Computed values

Crystal & Symmetry & System & Functional & Mean electron effective mass [m_e] \\
\hline
C$_{8}$H$_{10}$Sb$_{2}$ & P2$_{1}$/c, No. 14 & - & HISS & 0.59 \\
NaLuTe2 & P63/mmc & - & r2SCAN & 0.46 \\
GaBN2 & P3m1 & +2% biaxial strain in the (0001) plane, other dimensions held & WC & 0.34 \\
rhombohedral ordered In$_{0.2}$Ga$_{0.2}$Al$_{0.6}$P & #160 & +2.4% isotropic strain within the (0001) plane & LDA & 0.14 \\